When an SnS-type monolayer of SnSiSeTe (Si and Te above, Sn and Se below) (uniform polarization reversal at fixed lattice, s is the path length over all atoms) is calculated with r²SCAN+rVV10 (remark: not checked against measurements; the gap closes away from the polar form, so it's sensitive to the k-mesh), the energy relative to the start at s = 0.07 Å is 4.8 meV per 4-atom cell, the energy relative to the start at s = 0.18 Å is 33.2 meV per 4-atom cell, the energy relative to the start at s = 0.25 Å is 62.9 meV per 4-atom cell, the energy relative to the start at s = 0.35 Å is 99.0 meV per 4-atom cell, the energy relative to the start at s = 0.43 Å is 119.2 meV per 4-atom cell and the energy relative to the start at s = 0.53 Å is 128.5 meV per 4-atom cell.